Calculated properties

- La2ScPt4Ga3 (space group P-4m2), neutral gallium-on-platinum antisite (site 2 of 3), 30-atom supercell: r2SCAN density of states within about 0.4 eV of the Fermi level 0.626 states/eV per atom
- ordered Sn0.4375Ge0.4375Si0.125 (space group P3m1), indium replacing germanium (site 3 of 7), sublattice concentration 1/21: r2SCAN lattice constant a 4.273 Å, lattice constant c 28.17 Å, mean distance from the doped site to its 4 nearest neighbours 2.738 Å, change in volume per atom 0.895 %